otherwise H-terminated GaN(0001), reaction NH3(g) + C2H5* → NH2* + C2H6(g) (exchange with a surface group; the molecule's H atom bonds to the surface group's C atom, and the rest of the molecule stays on the surface) at a surface Ga atom, H on three top atoms in four, a neighbouring Ga bears H, 1.05 nm² cell by transition-state theory on r²SCAN+rVV10 (remark: not checked against measurements) => log rate (base 10, s⁻¹ per free site) with the gas at 1 Torr as the initial state, at 700 °C 2.5, log rate (base 10, s⁻¹ per free site) with the gas at 1 Torr as the initial state, at 900 °C 2.5, log rate (base 10, s⁻¹ per free site) with the gas at 1 Torr as the initial state, at 1100 °C 2.5, log10 k<sub>ads</sub>→TS (k in s⁻¹) at 700 °C 3.6, log10 k<sub>ads</sub>→TS (k in s⁻¹) at 900 °C 5.1, log10 k<sub>ads</sub>→TS (k in s⁻¹) at 1100 °C 6.2